First-principles data

Q: What does r2SCAN shifted to the HSE06 gap give for cesium lithium ruthenium hydride (Cs₂LiRuH₆) in P3̄m1?
A: The refractive index at 589 nm (across c) is 1.80 and the refractive index at 589 nm (along c) is 1.82.

Task: estimate the r2SCAN shifted to the HSE06 gap result for Li4HgAs2 in R-3m.
Answer: refractive index at 589 nm (across c) 2.44 and refractive index at 589 nm (along c) 4.07

Q: What does r2SCAN+rVV10 shifted to the HSE06 gap give for potassium scandium uranium sulfide (K₃Sc₃US₈) in R3̄m?
A: The refractive index at 589 nm (across c) is 2.42 and the refractive index at 589 nm (along c) is 2.14.

Q: What does r2SCAN shifted to the HSE06 gap give for NaLiLa₂Ti₄O₁₂ in P1?
A: The refractive index at 589 nm (at 48° from b) is 2.24, the refractive index at 589 nm (at 27° from c) is 2.28 and the refractive index at 589 nm (at 45° from b) is 2.32.

Q: What does r2SCAN shifted to the HSE06 gap give for Cu₂Al₂Se₃S in C2?
A: The refractive index at 589 nm (at 11° from a) is 2.63, the refractive index at 589 nm (along b) is 2.65 and the refractive index at 589 nm (at 37° from c) is 2.67.

Task: estimate the r2SCAN+rVV10 shifted to the HSE06 gap result for yttrium magnesium aluminum selenide (YMgAlSe₄) in Imma.
Answer: refractive index at 589 nm (along a) 2.69, refractive index at 589 nm (along b) 2.61 and refractive index at 589 nm (along c) 2.62

Q: What does r2SCAN+U+rVV10 shifted to the HSE06 gap give for cesium copper manganese chloride (CsCuMn₂Cl₈) in P3̄?
A: The refractive index at 589 nm (across c) is 1.60 and the refractive index at 589 nm (along c) is 1.54.

Task: estimate the r2SCAN shifted to the HSE06 gap result for Al₂Ge₂O₇ in P2₁/c.
Answer: refractive index at 589 nm (at 25° from c) 1.69, refractive index at 589 nm (along b) 1.71 and refractive index at 589 nm (at 11° from a) 1.73

Q: What does r2SCAN+rVV10 shifted to the HSE06 gap give for AcBrClF in R3m?
A: The refractive index at 589 nm (across c) is 1.83 and the refractive index at 589 nm (along c) is 1.81.

Q: What does r2SCAN shifted to the HSE06 gap give for manganese scandium selenide (MnSc₂Se₄) in C2/m?
A: The refractive index at 589 nm (at 25° from a) is 3.23, the refractive index at 589 nm (along b) is 3.33 and the refractive index at 589 nm (at 52° from c) is 3.51.

Q: What does r2SCAN shifted to the HSE06 gap + SOC give for barium beryllium thorium nitride (BaBeTh₂N₄) in Cmcm?
A: The refractive index at 589 nm (along a) is 2.80, the refractive index at 589 nm (along b) is 2.71 and the refractive index at 589 nm (along c) is 2.65.

Q: What does r2SCAN shifted to the HSE06 gap give for CeTeO5 in C2/c?
A: The refractive index at 589 nm (along b) is 2.05, the refractive index at 589 nm (along c) is 2.07 and the refractive index at 589 nm (perpendicular to the bc plane) is 2.30.

Q: What does r2SCAN shifted to the HSE06 gap give for strontium molybdenum oxide (Sr₂MoO₅) in C2/m?
A: The refractive index at 589 nm (along b) is 1.90, the refractive index at 589 nm (nearly perpendicular to the bc plane) is 1.90 and the refractive index at 589 nm (at 8° from c) is 1.95.

Q: What does r2SCAN+rVV10 shifted to the HSE06 gap give for potassium sodium thallium chloride (KNaTl₂Cl₄) in P2/m?
A: The refractive index at 589 nm (along b) is 1.88, the refractive index at 589 nm (along a) is 1.88 and the refractive index at 589 nm (perpendicular to the ab plane) is 1.92.

Q: What does r2SCAN+rVV10 shifted to the HSE06 gap give for rubidium sodium americium chloride (Rb₂NaAmCl₆) in C2/m?
A: The refractive index at 589 nm (along b) is 1.62, the refractive index at 589 nm (at 10° from a) is 1.63 and the refractive index at 589 nm (nearly perpendicular to the ab plane) is 1.64.

Q: What does r2SCAN shifted to the HSE06 gap give for Ba3ZnOs2O9 in P63/mmc?
A: The refractive index at 589 nm (across c) is 2.36 and the refractive index at 589 nm (along c) is 2.94.

Q: What does r2SCAN shifted to the HSE06 gap give for KBe2ScF8 in C2/m?
A: The refractive index at 589 nm (along b) is 1.36, the refractive index at 589 nm (at 20° from a) is 1.37 and the refractive index at 589 nm (at 24° from c) is 1.37.

Task: estimate the r2SCAN shifted to the HSE06 gap result for francium gallium oxide (FrGaO₂) in Ima2.
Answer: refractive index at 589 nm (along a) 1.86, refractive index at 589 nm (along b) 1.87 and refractive index at 589 nm (along c) 1.87

Q: What does r2SCAN+U shifted to the HSE06 gap give for MnIn(BF4)F2 in C2?
A: The refractive index at 589 nm (along b) is 1.53, the refractive index at 589 nm (at 25° from a) is 1.56 and the refractive index at 589 nm (at 39° from c) is 1.57.

Q: What does r2SCAN shifted to the HSE06 gap + SOC give for TaN in I41md?
A: The refractive index at 589 nm (across c) is 5.48 and the refractive index at 589 nm (along c) is 5.06.
In experiments on TaN (phase not stated), the refractive index is 3.538 (film, at 488 nm).

Task: estimate the r2SCAN+U shifted to the HSE06 gap result for Zn2FeWO6 in P21/c.
Answer: refractive index at 589 nm (at 56° from c) 2.48, refractive index at 589 nm (at 23° from a) 2.57 and refractive index at 589 nm (along b) 2.60

Task: estimate the r2SCAN+rVV10 shifted to the HSE06 gap result for Cs2BaU2Se7 in I4/mmm.
Answer: refractive index at 589 nm (across c) 2.26 and refractive index at 589 nm (along c) 3.42

Q: What does r2SCAN shifted to the HSE06 gap give for hafnium nickel aluminum antimonide (Hf₂Ni₂AlSb) in I4̄2d?
A: The refractive index at 589 nm (across c) is 4.45 and the refractive index at 589 nm (along c) is 4.83.

Q: What does r2SCAN+rVV10 shifted to the HSE06 gap give for Na₃UGe₂Te₆ in C2/m?
A: The refractive index at 589 nm (nearly perpendicular to the ab plane) is 3.07, the refractive index at 589 nm (at 4° from a) is 3.88 and the refractive index at 589 nm (along b) is 3.94.